Simulation summary

formula & case & method & remark & result \\
\hline
SiCl4 adsorbed on hydroxylated wurtzite ZnO(0001), with 5.6 bridging OH per nm² & coverage 0.92 per nm², intact & ωB97M-V//r²SCAN+rVV10 & not checked against measurements; the slab has an unscreened polarization field; at best metastable, as a reacted form is lower in r2SCAN+rVV10; a bond of the surface opens & binding energy to the surface (negative if bound) -1.85 eV \\
amorphous SiO2 after drying, with 1.4 free OH/nm² and exposed, strained Si centers & C atom (bonded to 2 H, C and S) of intact adsorbed HexSH, coverage 0.69 per nm² & HSE06 ΔSCF on r²SCAN+rVV10 geometries & its lab check passed, but had no case like this; one small patch, and a learned potential made the glass; the surface is metastable, as it has a lower form & C 1s XPS binding energy referred to the vacuum level of the surface before adsorption and calibrated to a single measured peak 292.21 eV \\